Calculated properties

- monoclinic ZrO2 (space group P21/c), Sr on Zr's site next to a vacancy of O, charge +1, spin 1/2, on the O site with 3 Zr at a mean 2.09 Å, about C1 symmetry, nucleus: Sr with 7 O at 2.29 to 3.01 Å, part of the defect, 4.24 Å from the atom with the most spin: HSE06 (remark: this charge is never the stable one; the isotropic part lacks core polarization) principal ⁸⁷Sr hyperfine value (smallest in size) -1.72 MHz, principal ⁸⁷Sr hyperfine value (middle in size) -1.73 MHz, principal ⁸⁷Sr hyperfine value (largest in size) -6.47 MHz